Computed values

the gas-phase dissociative ionization e⁻ + SiH2(py) → SiH2 + pyridine⁺ + 2 e⁻ (py: pyridine) was studied in PBE0-D3(BJ)//ωB97X-D3(BJ) (remark: not checked against measurements), where its thermochemical reaction threshold ΔE(0 K) equals 10.39 eV. Within PBE0-D3(BJ)//ωB97X-D3(BJ), the Hf(NCO)⁺ + NCO + 2e⁻ channel in electron ionization of gas-phase Hf(NCO)₂ (remark: not checked against measurements) is found to have a thermochemical reaction threshold ΔE(0 K) of 12.02 eV. the gas-phase dissociative ionization e⁻ + TaMeCl2 → TaCl2⁺ + CH3 + 2 e⁻ was studied in r²SCAN-D4//ωB97X-D3(BJ) (remark: not checked against measurements; a ground state's spin is unsure), where its thermochemical reaction threshold ΔE(0 K) equals 10.62 eV. Within PBE0-D3(BJ)//ωB97X-D3(BJ), the gas-phase dissociative electron attachment e⁻ + ZrCl3(OiPr) → ZrCl2(OiPr)⁻ + Cl (remark: not checked against measurements) is found to have a thermochemical reaction threshold ΔE(0 K) of 4.20 eV. the gas-phase dissociative electron attachment e⁻ + Si(O)MeCl → SiMeCl + O⁻ was studied in CCSD(T)//ωB97X-D3(BJ) (remark: not checked against measurements), where its thermochemical reaction threshold ΔE(0 K) equals 4.72 eV. the gas-phase dissociative electron attachment e⁻ + GaMe(OH2) → Ga(OH2) + CH3⁻ was studied in CCSD(T)//ωB97X-D3(BJ) (remark: not checked against measurements), where its thermochemical reaction threshold ΔE(0 K) equals 2.63 eV. the gas-phase reaction e + CHI₂ → CI₂ + H⁺ + 2e was studied in CCSD(T)//ωB97X-D3(BJ) (remark: not checked against measurements), where its thermochemical reaction threshold ΔE(0 K) equals 17.40 eV. Within B2GP-PLYP-D3(BJ)//ωB97X-D3(BJ), ion-pair production in the gas phase (e + SnCl₃Br → SnCl₂Br⁺ + Cl⁻ + e) (remark: not checked against measurements) is found to have a thermochemical reaction threshold ΔE(0 K) of 8.47 eV. the gas-phase dissociative ionization e⁻ + C2H5Br → CH2Br + CH3⁺ + 2 e⁻ (parent molecule: bromoethane) was studied in PBE0-D3(BJ)//ωB97X-D3(BJ), where its thermochemical reaction threshold ΔE(0 K) equals 13.72 eV. Within r²SCAN-D4//ωB97X-D3(BJ), the gas-phase dissociative electron attachment e⁻ + GaEtCl2 → GaEtCl⁻ + Cl (remark: not checked against measurements) is found to have a thermochemical reaction threshold ΔE(0 K) of 2.59 eV. Within PBE0-D3(BJ)//ωB97X-D3(BJ), dissociative ionization of gas-phase AlH₂Cl by electron impact to give AlH₂⁺ + Cl + 2e⁻ (remark: not checked against measurements) is found to have a thermochemical reaction threshold ΔE(0 K) of 12.22 eV. the gas-phase dissociative ionization e⁻ + InH2Et → InH2 + C2H5⁺ + 2 e⁻ was studied in r²SCAN-D4//ωB97X-D3(BJ) (remark: not checked against measurements), where its thermochemical reaction threshold ΔE(0 K) equals 10.49 eV. the gas-phase reaction e + WOBr₂ → WOBr + Br⁺ + 2e was studied in CCSD(T)//ωB97X-D3(BJ) (remark: not checked against measurements; some of this molecule's thresholds have a large triples correction; a ground state's spin is unsure), where its thermochemical reaction threshold ΔE(0 K) equals 15.65 eV. the loss of O⁻ from SOF on gas-phase electron attachment to leave neutral SF was studied in PBE0-D3(BJ)//ωB97X-D3(BJ) (remark: not checked against measurements), where its thermochemical reaction threshold ΔE(0 K) equals 4.02 eV. Within r²SCAN-D4//ωB97X-D3(BJ), the gas-phase ion-pair formation e⁻ + InCl2(OPh) → InCl(OPh)⁺ (rearranged) + Cl⁻ + e⁻ (remark: not checked against measurements) is found to have a thermochemical reaction threshold ΔE(0 K) of 7.54 eV. Within PBE0-D3(BJ)//ωB97X-D3(BJ), the gas-phase dissociative electron attachment e⁻ + WEtCl5 → WCl5 + C2H5⁻ (remark: not checked against measurements) is found to have a thermochemical reaction threshold ΔE(0 K) of 1.30 eV.